2H-MoSe2:Fe (P63/mmc, [Fe] = 6.7×10²⁰ cm⁻³, 4.17% of Mo sites), bulk, neutral dopants in a periodic supercell, pristine r2SCAN+rVV10 lattice constants, C2v site symmetry, SOC neglected / TASK on r2SCAN+rVV10 geometries (remark: not checked against measurements; another form is close in energy, and other methods may prefer it) / iron character of the conduction band edge: 7.8 % / spin splitting at the bottom of the conduction band (E_minority − E_majority): -0.049 eV